{"compound": "HfSnO4", "space_group": "No. 166", "system": "at 5 GPa", "method": "SevenNet-l3i5 (machine-learned potential)", "atomic volume [A^3/atom]": 10.9}